Calculated properties

With DFT-PBEsol, we obtain for Cu₄PtTa in #216 a softest optical mode frequency at q = 0 (negative if unstable) of 100.5 cm-1.